[r²SCAN] Heusler SnFeRu2: net magnetic moment = 1.1 μB per atom [measured: saturation moment per atom = 0.825 μB (Heusler, 77 K, in a field of 7 kOe)]
[GGA-PBE] VTa2C3 (#164), neutral v_V center, 24 atoms/cell: density of states within about 0.4 eV of the Fermi level = 0.324 states/eV per atom